According to r²SCAN, orthorhombic CuIn₂GeO₆ (No. 62) has a density of 6.68 g/cm³, an energy above competing phases of 22 meV/atom and a cohesive energy of 4.57 eV/atom.
At the r²SCAN level, rhombohedral Rb₃Cu₂Br₃Cl₆ (No. 167) shows a density of 3.50 g/cm³, an energy above competing phases of 87 meV/atom and a cohesive energy of 2.76 eV/atom.
According to r²SCAN, monoclinic CoPd₁₁Si₄ (No. 6) has a density of 9.71 g/cm³, an energy above competing phases of 49 meV/atom, a cohesive energy of 4.82 eV/atom and a states at Fermi level of 0.28 per eV per atom.
According to r²SCAN, GeS (P213) has a density of 3.75 g/cm³ and a cohesive energy of 3.64 eV/atom. In the lab, GeS (Pnma) shows a cohesive energy of 715 kJ/mol (heats of formation). In the lab, GeS (amorphous) shows a density of 3.31 g/cm³ (freshly precipitated powder).
At the r2SCAN+rVV10 level, monoclinic Cu₂HgSn₂O₄ (No. 8) shows a density of 8.63 g/cm³, an energy above competing phases of 70 meV/atom, a cohesive energy of 4.27 eV/atom and a states at Fermi level of 0.11 per eV per atom.
At the r2SCAN+rVV10 level, tetragonal CaHgTe₂ (No. 113) shows a density of 6.60 g/cm³ and a cohesive energy of 2.95 eV/atom.
According to r²SCAN, rhombohedral BiCrO₃ (No. 161) has a density of 8.62 g/cm³, an energy above competing phases of 21 meV/atom and a cohesive energy of 4.70 eV/atom. Experimentally, BiCrO3 (perovskite, C2/c) has a density of 8.715 g/cm³ (from unit-cell volume).
According to r2SCAN+rVV10, triclinic ZnFeSe₂ (No. 2) has a density of 5.27 g/cm³ and a cohesive energy of 3.52 eV/atom.